{"compound": "Ga vacancy with added 2 H near the interface of Si3N4 on the polar faces of Al0.25Ga0.75N", "system": "cation-polar (0001) Al0.25Ga0.75N/Si3N4 interface #1, site 3.2 Å into Al0.25Ga0.75N", "method": "HSE06", "remark": "one site in one model; the defect moves or rebonds away from this site; not checked against measurements", "binding energy (positive if bound) relative to 2 separate atoms of interstitial H 5.8 Å into the Al0.25Ga0.75N (Fermi level at the VBM of Al0.25Ga0.75N) [eV]": -0.71}